Task: estimate the HSE06 on r2SCAN geometries result for an O atom (bonded to 1 In and 3 Zn; 2.67 Å from the defect) at an O vacancy (charge +2; the missing O was bonded to 1 In and 3 Zn; nearest metals Zn at 2.2 Å, Zn at 2.6 Å, In at 2.7 Å, Zn at 2.7 Å and Zn at 3.3 Å) in amorphous In-Ga-Zn oxide (In:Ga:Zn = 3:1:1) (remark: such values missed their lab check; a learned potential made the glass).
Answer: NQCC C_Q for ¹⁷O 2.11 MHz

Q: What does scalar-relativistic PBE0 give for the isolated neutral Ca–Cs diatomic system (lowest electronic state found, relative to the separate atoms) (remark: not checked against measurements)?
A: The V(r = 1.2 Å) is 95.10 eV, the V(r = 1.3 Å) is 68.42 eV, the V(r = 1.4 Å) is 49.90 eV, the V(r = 1.5 Å) is 36.22 eV, the V(r = 1.6 Å) is 26.60 eV and the V(r = 1.8 Å) is 14.59 eV.